Simulation summary

We ran TASK on r2SCAN geometries on substitutionally Ce-doped MgZnO2 (Pmc21, 6.25% of Zn sites, 1.3×10²¹ cm⁻³) (ordered alloy, neutral dopants in a periodic supercell, undoped r2SCAN lattice parameters, without SOC) (remark: not checked against measurements) and found that its EF − EC is 0.935 eV.
We ran DFT-r2SCAN on Si-doped GaSb (F-43m, 6.25% of Ga sites substituted, 1.1×10²¹ cm⁻³) (periodic impurity array (q = 0), undoped r2SCAN+rVV10 latt. params., w/o SOC) (remark: not checked against measurements) and found that its Fermi energy referenced to the CBM (RBA, dopant-free host, same electron density) is 0.659 eV and its density of states at the Fermi energy for a rigid-band model of the pristine host with equal electron density is 6.5e+21 per eV per cm³.
When GaN (P63mc) with Zr on 2.78% of the Ga sites (1.2×10²¹ cm⁻³) (periodic array of neutral dopants, at the undoped r2SCAN lattice, no spin-orbit coupling) is calculated with DFT-r2SCAN (remark: not checked against measurements), the Fermi energy referenced to the CBM (RBA, dopant-free host, same electron density) is 1.338 eV and the density of states at the Fermi energy for a rigid-band model of the pristine host with equal electron density is 2e+21 per eV per cm³.
When Fd-3m diamond containing 1.4×10²¹ cm⁻³ of substitutional Sb (0.781% of all C sites) (without spin-orbit coupling, periodic arrangement of neutral dopant atoms, undoped bulk r2SCAN cell dimensions) is calculated with HSE06 on r2SCAN geometries (remark: not checked against measurements), the EF − EC (undoped host with the same number of electrons in jellium) is 0.287 eV.
When Cl-doped CdTe (F-43m, 4.5×10²⁰ cm⁻³, 3.12% of Te sites substituted) (periodic impurity array (q = 0), undoped r2SCAN+rVV10 latt. params., w/o SOC) is calculated with TASK on r2SCAN geometries (remark: not checked against measurements), the Fermi energy referenced to the CBM (RBA, dopant-free host, same electron density) is 0.881 eV and the density of states at the Fermi energy for a rigid-band model of the pristine host with equal electron density is 1.6e+21 per eV per cm³.
We ran TASK on r2SCAN geometries on cubic SrTiO3 (Pm-3m) doped with Y on 6.25% of the Sr sites (1.0×10²¹ cm⁻³) (without spin-orbit coupling, periodic arrangement of neutral dopant atoms, undoped bulk r2SCAN cell dimensions) (remark: not checked against measurements; forms that distort the whole host were lower) and found that its EF − EC (undoped host with the same number of electrons in jellium) is 0.140 eV.
We ran TASK on r2SCAN geometries on F-substituted rutile GeO2 (P42/mnm) ([F] = 1.5×10²¹ cm⁻³, 2.08% of O sites) (without spin-orbit coupling, periodic arrangement of neutral dopant atoms, undoped bulk r2SCAN cell dimensions) (remark: not checked against measurements) and found that its EF − EC (undoped host with the same number of electrons in jellium) is 1.218 eV.
When substitutionally Hf-doped MgZnO2 (Pmc21, 6.25% of Mg sites, 1.3×10²¹ cm⁻³) (ordered alloy, neutral dopants in a periodic supercell, undoped r2SCAN lattice parameters, without SOC) is calculated with DFT-r2SCAN (remark: not checked against measurements), the Fermi energy referenced to the CBM (RBA, dopant-free host, same electron density) is 1.563 eV and the density of states at the Fermi energy for a rigid-band model of the pristine host with equal electron density is 3.4e+21 per eV per cm³.
We ran DFT-r2SCAN on Sn-doped InSb (F-43m, 2.3×10²⁰ cm⁻³, 1.56% of In sites substituted) (periodic impurity array (q = 0), undoped r2SCAN+rVV10 latt. params., w/o SOC) (remark: not checked against measurements; the sampled k-points may miss some valleys) and found that its EF − EC is 0.859 eV.
We ran TASK on r2SCAN geometries on wurtzite CdS (P63mc) with an Al-for-Cd substitution level of 1.39%, 2.8×10²⁰ per cm³ (periodic impurity array (q = 0), undoped r2SCAN+rVV10 latt. params., w/o SOC) (remark: not checked against measurements) and found that its EF − EC is 0.568 eV.
We ran TASK on r2SCAN geometries on MgZnO2 (Pmc2₁) with 3.12% In on the Mg site, 6.6×10²⁰ In atoms/cm³ (ordered alloy, neutral dopants in a periodic supercell, undoped r2SCAN lattice parameters, without SOC) (remark: not checked against measurements) and found that its EF − EC (undoped host with the same number of electrons in jellium) is 0.691 eV.
We ran HSE06 on r2SCAN geometries on substitutionally Te-doped InAlP2 (P-4m2, 3.12% of P sites, 6.8×10²⁰ cm⁻³) (ordered alloy, neutral dopants in a periodic supercell, undoped r2SCAN lattice parameters, without SOC) (remark: not checked against measurements; the sampled k-points may miss some valleys) and found that its EF − EC (undoped host with the same number of electrons in jellium) is 0.309 eV.